BaIn2BiSb (R-3m) by r2SCAN with spin-orbit coupling → E_inv (r2SCAN, negative for inverted bands) -0.82 eV